Computed values

r2SCAN+rVV10 gives Sn5TeSe4 (C2/m) a mean Sn Bader volume of 24.0 Å3, a mean Te Bader volume of 36.1 Å3 and a mean Se Bader volume of 30.3 Å3.